{"compound": "GaAlAsSb", "space_group": "P3m1", "method": "DFT (PBE)", "remark": "doubtful", "Hill shear modulus [GPa]": 27.08, "aggregate Young's modulus Y (VRH) [GPa]": 69.47, "elastic stiffness c11 [GPa]": 88.27, "elastic stiffness c12 [GPa]": 45.57, "elastic stiffness c13 [GPa]": 23.64, "elastic stiffness c33 [GPa]": 117.5}